First-principles data

- amorphous InGaZnO4 of low density (5.24 g/cm³), O atom (bonded to 3 In; 3.46 Å from the defect) at interstitial H (charge -1; as a hydroxyl; nearest metals Zn at 2.5 Å, In at 2.5 Å, In at 2.6 Å, Zn at 2.6 Å and In at 3.6 Å): r2SCAN meta-GGA (remark: not checked against measurements; a learned potential made the glass; metals trap two of the electrons, and in HSE06 such forms are almost never as stable as charge +1; includes a lasting rearrangement of the glass; without the cell's charged background, about 0.2 eV higher per unit of positive charge; with the core hole its sign may differ) initial-state contribution to the O 1s binding energy shift from the average over O atoms in the defect-free film 0.05 eV, change in the atom's initial-state O 1s binding energy on introducing the defect 0.11 eV